DFT results

crystal	symmetry	system	theory	result
CHf$_{4}$N$_{3}$	Cmmm	-	PBE	mean density of states in a window of roughly ±0.2 eV centred on E$_{F}$ 0.252 states/eV per atom
AgCa$_{2}$O$_{6}$Os	Fm$\bar{3}$m	-	WC	mean density of states in a window of roughly ±0.2 eV centred on E$_{F}$ 0.764 states/eV per atom; spin polarization P close to the Fermi level 55.96 %; largest single-site spin moment (m$_{max}$) 0.670 μB
N$_{2}$TaV	P3m1	(0001)-plane biaxial strain: -3%, cell clamped out of plane	PBE	mean density of states in a window of roughly ±0.2 eV centred on E$_{F}$ 0.350 states/eV per atom; average band velocity magnitude at E$_{F}$ 2.555 10⁵ m/s; strain energy 34.21 meV per atom; ⟨σ$_{∥}$⟩ (tension positive) -16.18 GPa
PdAuSn8	C222	+2% biaxial strain in the (001) plane, other dimensions held	PBE	mean density of states in a window of roughly ±0.2 eV centred on E$_{F}$ 0.451 states/eV per atom; ⟨σ$_{∥}$⟩ (tension positive) 2.173 GPa